Li<sub>3</sub>VS<sub>4</sub> (space group P-43m, cubic)
functional: r2SCAN
κ<sub>lat</sub> along the a axis at 300 K from the phonon Boltzmann equation in r2SCAN: 2.53 W/(m K)
b-axis κ<sub>l</sub> at T = 300 K obtained by solving the BTE with the r²SCAN functional: 2.53 W/(m K)
phonon thermal conductivity along the c axis at 300 K from r2SCAN Boltzmann transport calculations: 2.53 W/(m K)
thermal-conductivity-weighted median phonon mean free path at 300 K from r2SCAN BTE calculations: 28.1 nm
isotropic average of the lattice thermal conductivity tensor at 300 K without isotopic disorder (phonon Boltzmann equation, r2SCAN meta-GGA): 2.54 W/(m K)
four-phonon (4ph) share of scattering among the phonons responsible for heat transport at 300 K from the Peierls–Boltzmann equation in r2SCAN: 38.7 %

Sr<sub>3</sub>In<sub>2</sub>P<sub>4</sub> (space group Pnnm, orthorhombic)
functional: r2SCAN
κ<sub>lat</sub> along the a axis at 300 K from the phonon Boltzmann equation in r2SCAN: 1.98 W/(m K)
b-axis κ<sub>l</sub> at T = 300 K obtained by solving the BTE with the r²SCAN functional: 1.95 W/(m K)
phonon thermal conductivity along the c axis at 300 K from r2SCAN Boltzmann transport calculations: 4.51 W/(m K)
thermal-conductivity-weighted median phonon mean free path at 300 K from r2SCAN BTE calculations: 36.4 nm
isotropic average of the lattice thermal conductivity tensor at 300 K without isotopic disorder (phonon Boltzmann equation, r2SCAN meta-GGA): 2.82 W/(m K)
four-phonon (4ph) share of scattering among the phonons responsible for heat transport at 300 K from the Peierls–Boltzmann equation in r2SCAN: 9.3 %